Simulation summary

Compound  Space group  Method  V_zz(Cr) [×10²¹ V/m²]  EFG asymmetry parameter η at the Cr site  Absolute value of the nuclear quadrupole coupling constant of chromium [MHz]  Cr NQR frequency ν_NQR (highest line) [MHz]
Zr4Cr4Si7  I4/mmm  r2SCAN  -0.93  0.40  3.39  1.74